Computed values

Compound; Space group; System; Functional; Result
Mo3IrRuAl3; P3m1; -; PET-OMAD-S (machine-learned potential); minimum optical phonon frequency ω_min at the Γ point (imaginary modes negative) 101.0 1/cm
MgZnSc4O8; R3m; -; r2SCAN; "minimum optical phonon frequency ω_min at the Γ point (imaginary modes negative) 144.3 1/cm; average lattice thermal conductivity at room temperature 14.18 W/m·K; κ_lat ⊥ c at room temperature 15.07 W/m·K; κ_ph ∥ c at room temperature 12.40 W/m·K; average lattice thermal conductivity of the isotopically pure crystal at room temperature 14.33 W/m·K"
digallium pentatelluride; I4/m; ε = +2.25% along [100], all other strain components zero; MACE-MPA-0 (machine-learned potential); minimum optical phonon frequency ω_min at the Γ point (imaginary modes negative) 53.04 1/cm
Li3PSe3S; Cm; -; rev-vdW-DF2; minimum optical phonon frequency ω_min at the Γ point (imaginary modes negative) 53.70 1/cm